Calculated properties

1. GaB3Sb2As2 (Cm, no. 8), +2% uniaxial strain along [010]: DFT (r2SCAN) (remark: doubtful: differences from other cells or methods may come from unequal k-meshes, smearings or other settings) lowest optical phonon at the zone centre (negative if imaginary) 47.06 cm⁻¹
2. AuNiTi2 (P4mm, no. 99): hybrid DFT (HSE06) lowest optical phonon at the zone centre (negative if imaginary) 128.7 cm⁻¹